Simulation summary

1. trigonal CrO6PoSc [P-31c, #163]: r2SCAN Sc 3d orbital occupancy per atom 1.1, centre of gravity of the occupied Sc 3d states with respect to the top of the valence band -3.87 eV, Cr 3d orbital occupancy per atom 4.0, centre of gravity of the occupied Cr 3d states with respect to the top of the valence band -2.65 eV, Po 6p orbital occupancy per atom 1.4, centre of gravity of the occupied Po 6p states with respect to the top of the valence band -5.91 eV